Compound & Symmetry & System & Theory & Result \\
\hline
orthorhombic Ga3SbNAs3 & Pmm2 & lattice fixed to that of Ga3AlNAs3 & r²SCAN & mean distance to the nearest neighbour 2.270 Å; mean distance from the Sb site to its 4 nearest neighbours 2.655 Å \\
Rb4PdPtH4 & Cmmm & on the lattice of Cs4PdPtH4 & r²SCAN & mean distance to the nearest neighbour 2.278 Å; mean distance from the Rb site to its 5 nearest neighbours 3.183 Å \\
orthorhombic AlGaCdSc & Pmmm & lattice fixed to that of ScZnGaAl & r²SCAN & mean distance to the nearest neighbour 2.844 Å; mean distance from the Cd site to its 12 nearest neighbours 2.861 Å \\
BaMgPd2Zn2 & P-3m1 & +1% biaxial strain in the (11-20) plane, other dimensions held & r²SCAN & mean distance to the nearest neighbour 2.789 Å; shortest distance from Pd to its first shell of neighbours 2.569 Å; longest distance from Pd to its first shell of neighbours 2.899 Å \\
2H-WSe2 & P6_3/mmc & ε = +3% along [11-20], all other strain components zero & r2SCAN+D3(BJ) & mean distance to the nearest neighbour 2.528 Å; shortest distance from Se to its first shell of neighbours 2.528 Å; longest distance from Se to its first shell of neighbours 2.548 Å \\
Ta3Mo5 & Fmmm & on the lattice of W3Mo5 & r²SCAN & mean distance to the nearest neighbour 2.735 Å; mean distance from the Ta site to its 8 nearest neighbours 2.735 Å \\
trigonal ZnBeS2 & P3m1 & ε = -3% along [1-100], all other strain components zero & r²SCAN & mean distance to the nearest neighbour 2.146 Å; shortest distance from S to its first shell of neighbours 2.088 Å; longest distance from S to its first shell of neighbours 2.298 Å \\
tetragonal Ga2PBi & P-4m2 & lattice fixed to that of Ga2PSb & r²SCAN & mean distance to the nearest neighbour 2.456 Å; mean distance from the Bi site to its 4 nearest neighbours 2.629 Å \\